otherwise H-passivated Si(110) surface, reaction Sb(CH3)3(g) → Sb(CH3)2* + CH3* (dissociative adsorption) at two bonded surface atoms (bare Si and bare Si), slab model with a 1.25 nm² lateral cell by rev-vdW-DF2//r2SCAN+rVV10 (remark: r2SCAN+rVV10 missed its lab check on barriers) => activation barrier (from the adsorbed state) 1.75 eV, transition-state energy (relative to the separated reactants) 0.60 eV, reverse barrier 3.04 eV
α-cristobalite SiO2(101) with 4.9 single Si-OH groups per nm², reaction O-GaEt2* + H2O + H2O → O-GaEt(OH)* + C2H6 + H2O (co-reactant's ligand exchange; following O-H* + GaEt3 → O-GaEt2* + C2H6; the grafted Ga is bonded to one O and one OH of the surface), slab model with a 1.63 nm² lateral cell by rev-vdW-DF2//r2SCAN+rVV10 (remark: r2SCAN+rVV10 missed its lab check on barriers) => activation barrier (from the adsorbed state) 1.01 eV, transition-state energy (relative to the separated reactants) -0.35 eV, reverse barrier (from the adsorbed products) 0.69 eV